Relaxed structures from a DFT study of the gas-phase ligand exchange WH2F4 + BH3 → WH3F3 + BH2F

They can include metastable forms and fragments. Learned potentials proposed many of the starting structures.

The products' complex (1 B, 4 F, 5 H and 1 W atoms, singlet), relaxed in ωB97X-D3(BJ):
11
pbc="F F F"
W 0.419 0.812 -0.051
F -1.338 -0.308 0.481
F -0.274 0.977 -1.723
F 0.502 -1.311 -0.383
F 1.042 0.514 1.631
H -0.325 2.236 0.441
H 1.184 2.298 -0.147
B -0.887 -1.721 0.108
H -0.772 -2.371 1.107
H -1.534 -2.105 -0.824
H 1.984 0.979 -0.641

The reactants' complex (1 B, 4 F, 5 H and 1 W atoms, singlet), relaxed in ωB97X-D3(BJ):
11
pbc="F F F"
W -0.656 -0.496 0.24
F 0.005 -0.03 1.889
F -0.839 -0.641 -1.576
F -2.259 0.277 0.826
F -1.643 -2.073 0.407
H 0.519 -1.71 0.417
H 1.101 -0.302 -0.184
B 1.033 1.018 -0.474
H -0.226 1.269 -0.254
H 1.261 1.125 -1.64
H 1.703 1.563 0.349
